Computed values

Within DFT (LDA), a two-dimensional crystal of tungsten diselenide (two layers, turned 180°, Se over a hollow) is found to have an electron affinity of 3.93 eV. A sheet of SnO2 (two layers, parallel, O over a deeper O) was studied in DFT-PBEsol, where its electron affinity equals 6.09 eV.